Simulation summary

At the Boltzmann equation in the hybrid HSE06 level, InSc₃N₂ (P6₃/mmc) shows an off-diagonal share of the phonon thermal conductivity at 300 K calculated with HSE06 of 0.72 % and a HSE06 average phonon linewidth-to-frequency ratio at 300 K of 0.8 %.
According to Boltzmann equation in the hybrid HSE06, BiSb₃O₉ (P2₁/m) has an off-diagonal share of the phonon thermal conductivity at 300 K calculated with HSE06 of 7.60 %, a ratio of κ_L along the most conductive direction to that along the least conductive at 300 K (Boltzmann transport, HSE06) of 1.50, a lowest directional lattice thermal conductivity at 300 K from the Boltzmann transport equation with HSE06 of 4.80 W/mK, a HSE06 average phonon linewidth-to-frequency ratio at 300 K of 1.6 % and a HSE06-BTE ⟨κ_l⟩ at 300 K of 5.69 W/mK.